Calculated properties

At the GFN1-xTB (tight binding) level, GaB3N3P [Pmm2, #25] (at a pressure of 4 GPa) shows a hole eff. mass (directional harmonic avg.) of 0.627 m0. According to DFT (LDA), LiScSe2 [Imma] has a hole eff. mass (directional harmonic avg.) of 0.341 m0, a GH of 43.03 GPa, an E_Hill of 106.1 GPa, a highest phonon frequency at q = 0 for the cell used in the calculation of 285.1 cm-1, a ν (Hill average) of 0.233 and a longitudinal wave velocity of the polycrystalline aggregate of 5.209 km s⁻¹. At the DFT-PBEsol level, beta-NaFeO2-type lithium indium diselenide ((010) in-plane biaxial strain of -1%) shows a hole eff. mass (directional harmonic avg.) of 0.473 m0, an E(ε) − E(0) of 0.922 meV per atom and an avg. in-plane stress (+ = tension) of -0.518 GPa. According to DFT-PBEsol, Y2ZrO5 [Pnma, #62] (+2% strain applied along the [001] axis) (remark: doubtful) has a hole eff. mass (directional harmonic avg.) of 4.517 m0.